According to HSE12s, ordered Ta0.5Nb0.5S2 in No. 164 (SL with (m, n) = (1, 1)) has a density of states within about 0.4 eV of the Fermi level of 0.431 states/eV per atom. According to GGA-PBEsol, SnTiO4 in No. 13 (SL with (m, n) = (1, 1)) has an onset of strong absorption (10 per μm) of 3.142 eV, a reflectance at 589 nm of 20.47 %, an extinction coefficient at 589 nm of 0.000, a refractive index at 193 nm of 2.141 and an extinction coefficient at 193 nm of 1.103.